Q: What does r²SCAN give for ScTaO4 (space group Pnc2)?
A: The formation energy from the elements is -3.46 eV per atom.

Q: What does r²SCAN give for In$_{2}$SrO$_{4}$ (space group Fd$\bar{3}$m)?
A: The formation energy from the elements is -2.18 eV per atom.

Task: estimate the r2SCAN+rVV10 result for BaDy2S4 (space group Pnma).
Answer: formation energy from the elements -2.51 eV per atom

Task: estimate the r2SCAN+rVV10 result for SnPbTe$_{2}$ (space group R3m).
Answer: formation energy from the elements -0.33 eV per atom

Task: estimate the r²SCAN result for Zn$_{3}$PrP$_{3}$ (space group P6$_{3}$/mmc).
Answer: formation energy from the elements -0.72 eV per atom

Q: What does r2SCAN+rVV10 give for Rb$_{2}$SiAs$_{2}$ (space group Ibam)?
A: The formation energy from the elements is -0.58 eV per atom.

Q: What does r2SCAN+U+rVV10 give for Tl$_{2}$MnF$_{5}$·H$_{2}$O (space group Cmcm)?
A: The formation energy from the elements is -2.06 eV per atom.

Q: What does r²SCAN give for Cu$_{6}$La$_{6}$O$_{17}$ (space group C2/m)?
A: The formation energy from the elements is -2.24 eV per atom.

Task: estimate the r²SCAN result for BeCN$_{2}$ (space group I$\bar{4}$m2).
Answer: formation energy from the elements -0.54 eV per atom

Q: What does r2SCAN+U give for MoInSr$_{2}$O$_{6}$ (space group P2$_{1}$/c)?
A: The formation energy from the elements is -2.58 eV per atom.

Q: What does r²SCAN give for Mo$_{2}$Zr$_{2}$C$_{3}$ (space group C2/m)?
A: The formation energy from the elements is -0.62 eV per atom.

Task: estimate the r2SCAN+rVV10 result for Mn(SCN)2 (space group C2/m).
Answer: formation energy from the elements -0.09 eV per atom

Q: What does r²SCAN give for NiNbAs (space group Pnma)?
A: The formation energy from the elements is -0.59 eV per atom.

Q: What does r²SCAN give for Ba$_{5}$PN$_{5}$ (space group C2/m)?
A: The formation energy from the elements is -0.90 eV per atom.

Q: What does r2SCAN+rVV10 give for HfAgTlCl$_{6}$ (space group P$\bar{3}$1c)?
A: The formation energy from the elements is -1.63 eV per atom.

Task: estimate the r²SCAN result for ScCuSrSe$_{2}$S (space group Cmcm).
Answer: formation energy from the elements -1.76 eV per atom

Q: What does r²SCAN give for ZrCa$_{2}$Si$_{4}$O$_{12}$ (space group P2$_{1}$/m)?
A: The formation energy from the elements is -3.27 eV per atom.

Q: What does r²SCAN give for PtBa$_{2}$O$_{3}$ (space group Immm)?
A: The formation energy from the elements is -2.18 eV per atom.

Q: What does r²SCAN give for YbAg (space group Pm-3m)?
A: The formation energy from the elements is -0.34 eV per atom.

Q: What does r2SCAN+rVV10 give for SnCdCu$_{2}$Te$_{2}$Se$_{2}$ (space group Fmm2)?
A: The formation energy from the elements is -0.32 eV per atom.

Q: What does r2SCAN+U give for alpha-PbO2-type MnF$_{2}$?
A: The formation energy from the elements is -2.95 eV per atom.
As measured, MnF2 (P42/mnm) has a formation enthalpy of -190 kcal/mol (298 K).

Task: estimate the r²SCAN result for AlAg$_{2}$BSe$_{4}$ (space group I$\bar{4}$).
Answer: formation energy from the elements -0.42 eV per atom

Task: estimate the r²SCAN result for Co$_{5}$LiS$_{8}$ (space group F$\bar{4}$3m).
Answer: formation energy from the elements -0.60 eV per atom

Task: estimate the r²SCAN result for Bi$_{2}$Ba$_{3}$TeO$_{9}$ (space group P$\bar{3}$c1).
Answer: formation energy from the elements -2.10 eV per atom